Computed values

Crystal; Symmetry; System; Functional; Work function [eV]
CaCu4Si3 (112) surface; P4/mmm, no. 123; -; DFT-r2SCAN; 4.36
TiNb (110) surface; Cmmm, no. 65; -; DFT-r2SCAN; 3.99
YTcRu (011) surface; Cmcm, no. 63; -; DFT-r2SCAN; 3.42
CdIn (11-20) surface; P63/mmc, no. 194; -; r2SCAN+rVV10; 3.92
Ca3YO4; C2/m; (001) surface; DFT-r2SCAN; 3.12
Ca2Rh3In (10-11) surface; P63/mmc, no. 194; -; DFT-r2SCAN; 3.02
DyCuSi (11-24) surface; P63/mmc, no. 194; -; DFT-r2SCAN; 3.52
MnCoZn2 (112) surface; Immm, no. 71; -; DFT-r2SCAN; 4.66
TlGeTe2 (110) surface; I4/mcm, no. 140; -; r2SCAN+rVV10; 3.70
Li3Ag2F4 (10-17) surface; R-3m, no. 166; -; DFT-r2SCAN; 4.94
YZr2N3 (01-18) surface; P-3m1, no. 164; -; DFT-r2SCAN; 2.01
K2CuInSb2 (010) surface; Ibam, no. 72; -; r2SCAN+rVV10; 1.88
CuSb2; Fm-3m; (311) surface; r2SCAN+rVV10; 4.41
AuSn2; P-3m1; (01-12) surface; r2SCAN+rVV10; 4.40
Ta3W4B2 (130) surface; Cmmm, no. 65; -; DFT-r2SCAN; 4.16
NdZrCrB6 (311) surface; Pbam, no. 55; -; DFT-r2SCAN; 3.77